DFT results

When BiMnO3 (monoclinic perovskite, C2) is measured, the ordered moment is 3.2 μB (for Mn, 20 K, neutron powder diffraction). When BiMnO3 (monoclinic perovskite, C2/c) is measured, the saturation moment per atom is 0.72 μB. Calculations on rhombohedral bismuth manganite (R-3) with DFT-HSE06 yield a largest atomic moment of 4.19 μB, a magnetisation of 0.75 T and a lead of parallel spins over the best other order of 22 meV per magnetic atom. Calculations on monoclinic KCrTi2O6 (P2/m) with r2SCAN+U (remark: the magnetic order is undecided) yield a largest atomic moment of 2.42 μB, a magnetisation of 0.00 T and a lead of parallel spins over the best other order of 0.0 meV per magnetic atom.